DFT results

Within r²SCAN, sulfur replacing tellurium in Ba2 F2 Ge1 Te2 (space group P$\bar{4}$m2) (substitution level 1/8) is found to have a substitution energy of -0.35 eV. Within r2SCAN+SOC, copper replacing niobium in rock salt columbium carbide (space group Fm$\bar{3}$m) (substitution level 1/16) is found to have a substitution energy of 4.77 eV. Within DFT-LDA, iodine replacing tellurium in Ag1 Hg2 In1 Te4 (space group I$\bar{4}$2m) (substitution level 1/16) (remark: doubtful: it includes the strain energy of another functional's geometry) is found to have a substitution energy of -0.12 eV. As substituting for P (next to 3 Mo and 3 Ta) in TaNbMo4P6 (space group P-6m2) (1 in 18) was studied in HSE, where its substitution energy equals 0.89 eV.